PtZr2Si2 (P4/mbm), Au dopant on a Pt site (AuPt), 1 in every 6 substituted by LDA → density of electronic states g(E) within roughly 0.4 eV on either side of the Fermi level 0.443 states/eV per atom
SnNb2 (I4/mmm) by r2SCAN → density of electronic states g(E) within roughly 0.4 eV on either side of the Fermi level 0.490 states/eV per atom
Mn2W (P63/mmc) by SOGGA → density of electronic states g(E) within roughly 0.4 eV on either side of the Fermi level 1.254 states/eV per atom
Ti5WC4Si2 (P3m1) by PBEsol → density of electronic states g(E) within roughly 0.4 eV on either side of the Fermi level 0.306 states/eV per atom
V4SbSe8 (F-43m) by optPBE-vdW → density of electronic states g(E) within roughly 0.4 eV on either side of the Fermi level 0.512 states/eV per atom, electron spin polarization in an energy window around E_F 63.88 %, maximum atom-resolved spin moment 1.798 μB
Zr3C2O (C2/m) by HSE06 → density of electronic states g(E) within roughly 0.4 eV on either side of the Fermi level 0.224 states/eV per atom
Pt2CuTi3 (P4/mmm) by r2SCAN+SOC → density of electronic states g(E) within roughly 0.4 eV on either side of the Fermi level 1.073 states/eV per atom
Cu4NiSi2S7 (P1) by EV93 → density of electronic states g(E) within roughly 0.4 eV on either side of the Fermi level 0.418 states/eV per atom, electron spin polarization in an energy window around E_F -23.67 %, maximum atom-resolved spin moment 0.916 μB